Simulation summary

[HSE06] Ba₄Mn₃O₁₀B in Amm2: electronic permittivity = 4.40, refractive index = 2.10, birefringence = 0.068, reflectance below the gap = 0.125, electronic polarisability = 32.0 Å³ per formula unit
[r²SCAN+U and HSE06] MgV5O10 in P1: electronic permittivity = 5.52, ionic permittivity = 12.0, refractive index = 2.35, birefringence = 0.412, reflectance below the gap = 0.162, electronic polarisability = 25.1 Å³ per formula unit
[HSE06] BaV(PO4)2 in C2/m: electronic permittivity = 3.28, refractive index = 1.81, birefringence = 0.124, reflectance below the gap = 0.083, electronic polarisability = 16.8 Å³ per formula unit
[r²SCAN+U and HSE06] ZnNiSi2O6 in C2/c: electronic permittivity = 3.04, ionic permittivity = 4.02, refractive index = 1.74, birefringence = 0.043, reflectance below the gap = 0.074, electronic polarisability = 10.4 Å³ per formula unit
[HSE06] InCaBr₃ in Cmcm: electronic permittivity = 3.93, refractive index = 1.98, birefringence = 0.015, reflectance below the gap = 0.109, electronic polarisability = 18.7 Å³ per formula unit
[r²SCAN+U and HSE06] BaMo₂O₁₆P₄ in P2₁/c: electronic permittivity = 3.07, ionic permittivity = 5.44, refractive index = 1.75, birefringence = 0.041, reflectance below the gap = 0.075, electronic polarisability = 29.8 Å³ per formula unit
[HSE06] calcium selenogallate (CaGa₂Se₄) in Cccm: electronic permittivity = 6.16, refractive index = 2.48, birefringence = 0.319, reflectance below the gap = 0.181, electronic polarisability = 26.3 Å³ per formula unit
[r2SCAN] AgSbSO₂F₆ in P2₁/c: electronic permittivity = 2.38, ionic permittivity = 2.78, refractive index = 1.54, birefringence = 0.076, reflectance below the gap = 0.045, electronic polarisability = 12.6 Å³ per formula unit
[HSE06] PZT 75/25 (Pb₄Zr₃TiO₁₂) in Pm: electronic permittivity = 5.27, refractive index = 2.29, birefringence = 0.062, reflectance below the gap = 0.154, electronic polarisability = 39.8 Å³ per formula unit
[HSE06] BaVO₆As in P2₁/c: electronic permittivity = 3.38, refractive index = 1.84, birefringence = 0.124, reflectance below the gap = 0.087, electronic polarisability = 13.8 Å³ per formula unit
[HSE06] zinc-blende aluminum monophosphide in F-43m: electronic permittivity = 7.22, refractive index = 2.69, birefringence = 0.000, reflectance below the gap = 0.209, electronic polarisability = 6.62 Å³ per formula unit [observed: electronic permittivity = 7.5 (zinc-blende), refractive index = 3 (zincblende, at 500 nm)]
[r²SCAN+U and HSE06] SmMn(SeO3)2Cl in P-1: electronic permittivity = 3.29, ionic permittivity = 5.43, refractive index = 1.81, birefringence = 0.030, reflectance below the gap = 0.084, electronic polarisability = 18.0 Å³ per formula unit
[HSE06] demicheleite-(I) (bismuth thioiodide): electronic permittivity = 8.35, refractive index = 2.89, birefringence = 0.638, reflectance below the gap = 0.236, electronic polarisability = 15.7 Å³ per formula unit
[HSE06] GaLaCaO₄ in Pnma: electronic permittivity = 3.30, refractive index = 1.82, birefringence = 0.015, reflectance below the gap = 0.084, electronic polarisability = 11.2 Å³ per formula unit
[HSE06] MoVBaO₆ in C2: electronic permittivity = 4.39, refractive index = 2.10, birefringence = 0.413, reflectance below the gap = 0.125, electronic polarisability = 16.6 Å³ per formula unit
[r²SCAN and r²SCAN+rVV10] Sr6Te3Se2S in C2/m: electronic permittivity = 5.05, ionic permittivity = 5.45, refractive index = 2.25, birefringence = 0.010, reflectance below the gap = 0.148, electronic polarisability = 54.3 Å³ per formula unit